r2SCAN predicts that a Cr(i) center in ferroelectric LiNbO3 [R3c, no. 161] (remark: a lower state may be missing; this charge state isn't settled) has an on-site magnetic moment of Cr in the +2 charge state, integrated over the PAW sphere of 2.17 μ_B.